ZrMnFeP2 (zirconium manganese iron phosphide) (I-4m2, #119) by HSE06 => density of states within about 0.4 eV of the Fermi level 0.303 states/eV per atom
Sr7H12Br2 (P-6, #174), neutral Br vacancy (15-fold site), supercell size: 63 atoms by HSE06 => calculated widest gap near the Fermi level 2.583 eV, calculated gap between filled and empty levels 1.199 eV, net spin moment of the cell 1 μB, largest spin moment on one atom 0.013 μB
GaAl2As3 (Pmn21), (100) surface, 6.0 Å film by LDA (remark: doubtful: it includes the strain energy of another functional's geometry) => surface energy 0.94 J/m²
Hf3ZrC2N2 (R3m), (11-20) surface, 4.8 Å film by PET-OMAD-S (machine-learned potential) => surface energy 3.51 J/m²
SbAs3Te6 (P21/m, #11), Si at the As position (site 1 of 3), sublattice concentration 1/12 by HSE06+D3(BJ) (remark: doubtful: it includes the strain energy of another functional's geometry) => substitution energy 0.23 eV
Zn3Al2Zr3N8 (zinc aluminum zirconium nitride) (Cm, #8), neutral Al on the Zr site (site 1 of 2), vs. pure elements, 32 atoms/cell by GGA-PBEsol => formation energy 1.84 eV
Ag3Hg2In3Se8 (silver mercury indium selenide) (P-4, #81) by r²SCAN => volume 28.4 Å³ per atom
SrAlInGe2O8 (P3) by MACE-MPA-0 (machine-learned potential) => highest zone-centre vibration of the computed cell 972.8 cm⁻¹
Sr2HfPt4Ge3 (strontium hafnium platinum germanide) (C222, #21), Co at the Pt position (site 1 of 3), sublattice concentration 1/12 by GGA-PBEsol => substitution energy 0.79 eV
NaYP2O7 (P21), Ge substituting for P (site 1 of 2), 1 in 8 by vdW-DF-cx => net spin moment of the cell 1 μB, largest spin moment on one atom 0.565 μB
MnCu4S5 (I-4), (100) surface, 4.0 Å film by GGA-PBEsol => net magnetic moment 0.17 μB per atom
As3Se4 (R-3m, #166) by rev-vdW-DF2 => density of states within about 0.2 eV of the Fermi level 0.433 states/eV per atom